Crystal, Symmetry, System, Theory, Remark, Highest-frequency Γ mode without LO–TO splitting [cm-1]
AlCaPdSi₂, I4̄m2, under biaxial strain of +1.2% in the (100) plane, PBEsol, without LO-TO splitting, 429